When the (201) surface of Sc3GaS in Pnma is calculated with r²SCAN, the specific surface energy is 1.36 J/m2.
When a (2 1 1) slab of chalcopyrite InLiSe2 is calculated with r2SCAN+rVV10, the specific surface energy is 0.68 J/m2.
We ran r²SCAN on the (11-21) surface of TmRh6Si4 in P-6m2 and found that its specific surface energy is 2.07 J/m2.
We ran r2SCAN+rVV10 on the (213) surface of stannite Cu2HgGeTe4 in I-42m and found that its specific surface energy is 0.50 J/m2.
We ran r²SCAN on a (1 1 2) slab of D023 Pd3Mn and found that its specific surface energy is 1.68 J/m2.
We ran r²SCAN on a (1 0 0) slab of monoclinic VSr2Cl6 in No. 14 and found that its specific surface energy is 0.29 J/m2.
When a (1 1 0) slab of orthorhombic Nb2Sb24O41 in No. 16 is calculated with r²SCAN (remark: perhaps lowered by a distortion), the specific surface energy is 0.32 J/m2.
We ran r²SCAN on a (1 0 0) slab of monoclinic Al4BaO7 in No. 15 and found that its specific surface energy is 1.27 J/m2.
We ran r²SCAN on a (1 0 0) slab of monoclinic Zr4HfO in No. 15 and found that its specific surface energy is 1.90 J/m2.
We ran r²SCAN on a (0 0 1) slab of tetragonal AuCo2Tm5 in No. 140 and found that its specific surface energy is 1.04 J/m2.
When the (110) surface of Ni3In7 in Im-3m (no spin) is calculated with r²SCAN, the specific surface energy is 0.98 J/m2.
When the (114) surface of Li2HgBi in I4/mmm is calculated with r2SCAN+rVV10, the specific surface energy is 0.61 J/m2.